First-principles data

With HISS, we obtain for TaV3C4 (space group Pm-3m) a bulk modulus of 359 GPa.

Calculations on Mg₂Hg₄Se₅S (space group Cm) with HSE06 hybrid DFT yield a calculated smallest direct gap of 1.159 eV.

With DFT (PBEsol), we obtain for kesterite-type Cu₂ZnSnS₄ (uniaxial strain ε = +2% along [001]) (remark: doubtful: the gap is so narrow that the bands may be crossed or inverted) a calculated band gap of 0.1 eV.

Calculations on Al2InGa (space group P4/mmm) with rVV10 yield a formation energy of 0.1 eV per atom.

With TM, we obtain for Ca2CdH6 (space group Fm-3m) a hole mass (harmonic mean over directions) of 0.229 m_e.

Calculations on PbCdSSe (space group P6₃mc) (at p = 1 GPa) with HSE06 hybrid DFT yield a calculated band gap of 1.7 eV.

Calculations on Sr2MgAl (space group P4mm) with r2SCAN meta-GGA yield a volume of 35 Å³ per atom.

With DFT-LDA, we obtain for In₄NAs₂P (space group P3m1) a volume of 24 Å³ per atom.

With DFT (PBEsol), we obtain for Hf₃Pd₃Cu₂AuIn₃ (space group Imm2) a density of states within about 0.4 eV of the Fermi level of 0.407 states/eV per atom, a highest zone-centre vibration of the computed cell of 174.5 cm⁻¹ and an energy of mixing from HfPdCuIn and HfPdAuIn in the F-43m structure of 5.722 meV/atom.

Calculations on TaNbSi₂C₄ (space group P3m1) (-4.5% (101̄0) biaxial strain) with HSE06 hybrid DFT yield a volume of 11 Å³ per atom.

With r2SCAN meta-GGA, we obtain for ZrAuIn (space group F4̄3m) a volume of 23 Å³ per atom.

Calculations on Ba₂Ca₄HfO₈ (space group I4/mmm) with MACE-MPA-0 (machine-learned potential) yield a volume of 17 Å³ per atom.